| Formula | Space group | Case | Method | Remark | Result |
|---|---|---|---|---|---|
| TiN | Fm-3m | in tension along [210], other stresses relaxed | GGA-PBEsol | - | true tensile stress (at 1% tensile strain) 5.03 GPa; true tensile stress (at 2.5% tensile strain) 11.8 GPa; true tensile stress (at 5% tensile strain) 21.3 GPa; true tensile stress (at 7.5% tensile strain) 28.9 GPa; true tensile stress (at 10% tensile strain) 34.2 GPa |
| monoclinic IGZO (InGaZnO4) | #10 | Sn_Ga-F_i associate, Ga and Zn ordered in rows, charge 0, atom: Sn with 5 O at 2.01 to 2.14 Å and 1 F at 2.03 Å, part of the defect | r2SCAN ΔSCF | such values missed their lab check, which had only other elements | core-level Sn 3d binding-energy shift (relative to Sn on Ga's site at charge +1) -0.56 eV; initial-state part of the Sn 3d shift (relative to Sn on Ga's site at charge +1) -0.61 eV; final-state (screening) part of the Sn 3d shift (relative to Sn on Ga's site at charge +1) 0.05 eV |
| H_i near the Al2O3/GaN(0001) interface | - | 3.7 Å into amorphous Al2O3 from interface 1, Ga face (0001) of GaN against Al2O3, bonded to 1 O at charge +1 and to 2 Al at charge -1 | HSE | one site in one model; its depth differs with its charge; this method missed its lab check | transition level above valence band of GaN (+1/-1) 2.78 eV; transition level below conduction band of GaN (+1/-1) 0.43 eV; transition level above valence band of amorphous Al2O3 (+1/-1) 3.60 eV; transition level below conduction band of amorphous Al2O3 (+1/-1) 1.84 eV |
| NH2/NH-terminated β-Si3N4(0001) (6.0 NH2 nm⁻², 6.0 NH nm⁻²) | - | reaction N-H* + N-SiH3* → (N)2SiH2* + H2 (later ligand exchange; following N-H* + SiH3(NiPr2) → N-SiH3* + HNiPr2; the grafted Si is bonded to one NH of the surface), surface cell area 1.50 nm² | r2SCAN+rVV10 | - | length of the new Si-N bond in the product 1.76 Å; length of the new H-N bond in the product 1.01 Å |
| pristine W(100) | - | one impact of a neutral 8 eV He atom, incident along the normal, on a line that passes 1.36 Å from W at the top and 1.23 Å from W 1.5 Å below the top, slab at 0 K, at the moment of the greatest force on the projectile | PBEsol on r2SCAN geometries | not checked against measurements; one trajectory, not a mean | potential energy (relative to the slab at rest and the projectile far away) 6.00 eV |
| Sn-doped 4H-SiC (P6₃mc, 1.3×10²¹ cm⁻³, 2.78% of Si sites substituted) | - | periodic supercell, dopant charge state q = 0, h site next to 4 C, undoped r2SCAN cell parameters, site point group 3m, SOC not included | LAK on r2SCAN geometries | not checked against measurements; another form is close in energy, and other methods may prefer it | band velocity relative to the undoped band's (corrected for the array's band folding, conduction band, at the level that one electron per dopant would reach) 1; spectral weight kept by the unfolded band (conduction band, at the level that one electron per dopant would reach) 96 %; share of the band on Sn (conduction band, at the level that one electron per dopant would reach) 2.3 %; share of the band on the replaced atom before doping (conduction band, at the level that one electron per dopant would reach) 1.9 % |
| 3C-silicon carbide | #216 | Mg_Si defect, -2 charge state, 1 × 10²⁰ defects per cm³, excluding phonon scattering by free carriers | r2SCAN + T-matrix and Boltzmann transport | this method missed its lab check on dopants that give free carriers; the defect's scattering is probably a little low; may not be converged in the phonon mesh | lattice thermal conductivity at 300 K (free paths limited by boundaries to 20 nm) 32.2 W/(m K); lattice thermal conductivity at 300 K (free paths limited by boundaries to 100 nm) 79.2 W/(m K); lattice thermal conductivity at 300 K (free paths limited by boundaries to 1000 nm) 166 W/(m K) |
| intermediate of the gas-phase reaction SiCl(CH3)3 + Si(NH2)(OSiH3)3 → Si(CH3)3(NHSi(OSiH3)3) + HCl | - | singlet, whose only reacting bonds are the old H-N and the new Si-N; second reactant: a molecular model of an amino group on oxide; surface modeled: silicon oxynitride | ωB97X-D3(BJ) | - | Si-Cl distance (bond that the reaction breaks) 3.89 Å; Si-Cl Mayer bond order (bond that the reaction breaks) 0.03; H-N distance (bond that the reaction breaks) 1.11 Å; H-N Mayer bond order (bond that the reaction breaks) 0.66; Si-N distance (bond that the reaction forms) 1.83 Å; Si-N Mayer bond order (bond that the reaction forms) 0.85 |
| Ca/Si co-doped rocksalt AlN with 12.5% Ca and 12.5% Si on the cation sites | - | zero external stress, random alloy modelled by one Al36Ca6Si6N48 SQS | r2SCAN+rVV10 | not checked against measurements | lattice constant a 4.141 Å |
| bare Ru(0001) | - | reaction Hf(NMe2)4 → C8H23HfN4* + H* (by C-H scission; Hf(NMe2)4 = tetrakis(dimethylamido)hafnium) at a full inhibitor layer of pivalic acid (bound by tBuCOOH → C5H9O2* + ½ H2; 3.8 per nm²), 1.57 nm² cell | r2SCAN+rVV10 | not checked against measurements | transition-state energy (relative to the separated reactants) 0.76 eV; activation barrier (from the adsorbed state) 1.44 eV; shift of the transition-state energy by the inhibitor (inhibited less uninhibited surface, each at its best site) 4.33 eV; reaction energy (from the separated reactants to the adsorbed products) 0.28 eV |
| cubic calcium fluoride (CaF2) | #225 | fluorite, sheared on the (001) plane in the [110] direction, all other stresses relaxed to zero | RPBE | the same calculation in r2SCAN missed its lab check; in r2SCAN an instability sets in before the peak | ideal shear strength (first peak of the true stress) 2.96 GPa |
| polar orthorhombic (Pca21) HfO2 with Tb on 12.5% of the cation sites and compensating vacancies on 3.12% of the O sites | - | stress-free, one quasi-random Hf28Tb4O62 cell | r2SCAN+rVV10 | - | effective coordination number of Tb 6.8; mean bond length of Tb 2.306 Å; effective coordination number of Hf 6.5; mean bond length of Hf 2.124 Å; effective coordination number of O 3.3; mean bond length of O 2.138 Å |
| porous OSG (SiCOH) with CH3/Si = 2/3 (Si27C18O45H54 cell) | - | one HCl molecule, most favorable site in one cell, center to nearest glass atom 3.08 Å before insertion, shortest contact after insertion 1.89 Å for H–O | rev-vdW-DF2 on r2SCAN+rVV10 geometries | not checked against measurements; the glass is a bond-switching model | solution energy (from the free gas, negative if bound) -0.43 eV |
| Li–Ge pair (neutral atoms, isolated) | - | zero of energy at infinitely separated atoms, lowest electronic state obtained | scalar-relativistic MP2 | not checked against measurements | interaction energy (1.3 Å apart) 7.141 eV; interaction energy (1.4 Å apart) 5.019 eV; interaction energy (1.5 Å apart) 3.040 eV; interaction energy (1.6 Å apart) 1.550 eV; interaction energy (1.8 Å apart) -0.330 eV; interaction energy (2 Å apart) -1.256 eV |
| gas-phase dissociative ionization e⁻ + Ru(allyl)I → RuI⁺ + allyl + 2 e⁻ | - | - | B2GP-PLYP-D3(BJ)//ωB97X-D3(BJ) | not checked against measurements | thermochemical threshold energy at 0 K 11.06 eV |
| hydroxylated anatase TiO2(001) (4.7 terminal OH per nm²) with adsorbed NO | - | associative (non-dissociative) adsorption at 0.78 nm⁻² | r2SCAN+rVV10 | not checked against measurements; the real surface's reconstruction is left out | adsorption energy (negative if bound) -0.30 eV |
| Si on Mo's site in free-standing monolayer 2H-MoTe2 | - | - | r2SCAN+rVV10 | such values missed their lab check | transition level above valence band (0/-1) 0.70 eV; transition level below conduction band (0/-1) 0.48 eV; transition level relative to the vacuum level (0/-1) -4.38 eV; transition level above valence band (-1/-2) 1.37 eV; transition level below conduction band (-1/-2) -0.20 eV; transition level relative to the vacuum level (-1/-2) -3.70 eV |
| amorphous mixed oxide of indium, gallium and zinc in the atomic proportions 1:2:1 | - | O atom (bonded to 2 In and 1 Ga; 3.19 Å from the defect) at an O vacancy (charge 0; the missing O was bonded to 1 In and 2 Ga; nearest metals In at 1.6 Å, Ga at 1.7 Å, Ga at 2.1 Å, Ga at 3.5 Å and Ga at 3.7 Å) | r²SCAN | not checked against measurements; a learned potential made the glass; with the core hole its sign may differ | initial-state O 1s binding-energy shift (relative to its element's mean in the defect-free film) -0.32 eV; initial-state O 1s binding-energy shift (relative to the same atom without the defect) -0.20 eV |
| wurtzite GaN co-doped with Be (12.5% of cation sites) and Ti (12.5% of cation sites) | - | stress-free, Ga36Be6Ti6N48 SQS supercell, one configuration, monodomain | r2SCAN+rVV10 | not checked against measurements | elastic constant C11 339 GPa; elastic constant C12 137 GPa; elastic constant C13 111 GPa; elastic constant C33 333 GPa; elastic constant C44 91 GPa |
| MgPd2 | Pnma | r2SCAN structure, axes b < a < c | r2SCAN + Boltzmann transport with a constant mean free path | this method missed its lab check; so anisotropic that a polycrystal's value can lie far from the mean | apparent carrier density from the size of the mean Hall coefficient at 295 K 1.95 ×10²² cm⁻³; Hall mobility at 295 K per nm of mean free path 1.75 cm²/(V s) |
| Cu solute atom at the Σ3 (112) symmetric tilt grain boundary about [1-10] in fcc Al | - | solute replacing Al at 1.1 Å from the GB plane, coverage of 1 atom per 0.78 nm² | r²SCAN | this method missed its lab check | segregation energy from a substitutional site in bulk Al (negative if bound) -0.04 eV |
| silicon (Si) | - | interstitial Ta diffusion, path: the lowest for long-range travel, charge 0 | r²SCAN | a change of spin could lower the barrier; this method missed its lab check | migration barrier at a hydrostatic volume change of -1.5% 2.665 eV; migration barrier at a hydrostatic volume change of +1.5% 2.408 eV; migration barrier at +2% biaxial strain in the (001) plane in the most favourable orientation 2.205 eV; migration barrier at -1% strain under uniaxial stress along [110] in the most favourable orientation 2.542 eV; migration barrier at +1% strain under uniaxial stress along [110] in the most favourable orientation 2.447 eV |
| N2H4 adsorbed on Si0.5Ge0.5(100), with OH on each dimer's Si and H on its Ge, on alternate sides of the row | - | coverage 0.82 per nm², intact | r2SCAN+rVV10 | one random arrangement of the alloy | shortest hydrogen bond (O-H···N, from the surface's H to the acceptor) 1.65 Å; largest change in N-H bond length on adsorption 0.006 Å; largest change in N-N bond length on adsorption 0.001 Å |
| N at the coincidence boundary between Mo (110) and TiN (001) | - | one solute per 0.84 nm² of interface, lattice-matched at 12:10 surface cells with a 26.2° twist, mismatch strain of -1.9% and -4.1% taken up by TiN | r²SCAN | this method missed its lab check; an idealized interface, with no sites tried inside the TiN; the fracture surfaces are metastable | Rice-Wang change in the work of separation per solute atom (negative if embrittling) (solute on the TiN fracture surface) 2.96 eV; change in the work of separation per area (solute on the TiN fracture surface) 0.56 J/m² |